hexagonal WS2 in P-6m2, phosphorus-for-sulfur substitution (P_{S}), 2h site at (1/3, 2/3, 0.08), under growth conditions most favorable to the defect | r2SCAN+rVV10 with HSE06 band edges | formation energy ΔEf with the Fermi level at the center of the bandgap: 0.52 eV
monoclinic Sc2Se2S in C2/m, bromine-for-selenium substitution (Br_{Se}), in the growth regime where the defect forms most readily | r2SCAN with HSE06 band edges | formation energy ΔEf with the Fermi level at the center of the bandgap: -0.14 eV
rhombohedral ordered BaSe0.5S0.5 in R-3m, nitrogen-for-selenium substitution (N_{Se}), in the growth regime where the defect forms most readily | r2SCAN+rVV10 with HSE06 band edges | formation energy ΔEf with the Fermi level at the center of the bandgap: 1.61 eV
monoclinic ordered Hf0.5Zr0.5O2 in P2_1, hydrogen at an interstitial site (H_{i}), in the growth regime where the defect forms most readily | r2SCAN with HSE06 band edges (remark: further charges may be stable) | formation energy ΔEf with the Fermi level at the center of the bandgap: 0.98 eV
orthorhombic CsAs2Se3 in Pnma, arsenic monovacancy (V_{As}), Wyckoff 4c, x = 0.49, y = 0.25, z = 0.78, in the chemical potential limit that most favors the defect | r2SCAN+rVV10 with HSE06 band edges | formation energy ΔEf with the Fermi level at the center of the bandgap: 1.19 eV
C16H12N2O8 in P-1, Cl on O's site, site 2i at 0.31 0.17 0.72, in equilibrium with the phases into which the crystal would decompose | r2SCAN+rVV10 with HSE06 band edges | formation energy ΔEf with the Fermi level at the center of the bandgap: 0.88 eV
Tl3Cu3Ta2S8 in C2, W on Ta's site, in the growth that favours it most | r2SCAN+rVV10 with HSE06 band edges | formation energy ΔEf with the Fermi level at the center of the bandgap: 0.56 eV
ZnIn2Se2S2 in P1, N on S's site, site 1a at 0.35 0.37 0.25, in the growth that favours it most | r2SCAN+rVV10 with HSE06 band edges | formation energy ΔEf with the Fermi level at the center of the bandgap: 2.93 eV
Hf3TiO8 in P-1, interstitial O, in the growth that favours it most | r2SCAN with HSE06 band edges | formation energy ΔEf with the Fermi level at the center of the bandgap: 2.72 eV
black P in Cmce, silicon at a substitutional site (Si_{P}), in the growth regime where the defect forms most readily | r2SCAN+rVV10 with HSE06 band edges | formation energy ΔEf with the Fermi level at the center of the bandgap: 1.05 eV
akimotoite (MgSiO3), silicon monovacancy (V_{Si}), in the growth regime where the defect forms most readily | r2SCAN with HSE06 band edges (remark: further charges may be stable) | formation energy ΔEf with the Fermi level at the center of the bandgap: 3.36 eV
MgZnS2 in Pmc21, Li on Mg's site, in the growth that favours it most | r2SCAN with HSE06 band edges | formation energy ΔEf with the Fermi level at the center of the bandgap: 0.01 eV